* anti-ThCr2Si2-type Ce2BiO2 (I4/mmm), (101) surface, 7.7 Å film: PBE electronic DOS in a window of about ±0.2 eV centered on the Fermi energy 2.073 states/eV per atom, spin polarisation in the vicinity of the Fermi level 91.06 %, maximum spin magnetic moment on a single atom 0.661 μ_B
* orthorhombic Mo₂W (Fmmm), (0 1 0)-oriented surface, 8.9 Å film: PBEsol electronic DOS in a window of about ±0.2 eV centered on the Fermi energy 0.911 states/eV per atom
* monoclinic AlPt₂Mg (P2₁): r²SCAN electronic DOS in a window of about ±0.2 eV centered on the Fermi energy 0.385 states/eV per atom
* Ti2CN (Pmmn): r²SCAN electronic DOS in a window of about ±0.2 eV centered on the Fermi energy 0.270 states/eV per atom
* NiAs, (10-10)-oriented film, about 9 Å thick: WC electronic DOS in a window of about ±0.2 eV centered on the Fermi energy 0.680 states/eV per atom
* tetragonal AlPt (P4/mmm): PBE electronic DOS in a window of about ±0.2 eV centered on the Fermi energy 0.347 states/eV per atom, average electron speed at the Fermi level 8.791 10⁵ m/s
* fcc Au, (0 0 1)-oriented surface, 12.2 Å film: LDA electronic DOS in a window of about ±0.2 eV centered on the Fermi energy 0.273 states/eV per atom
* hexagonal PdBi (P6₃/mmc): PBE electronic DOS in a window of about ±0.2 eV centered on the Fermi energy 0.492 states/eV per atom, average electron speed at the Fermi level 8.468 10⁵ m/s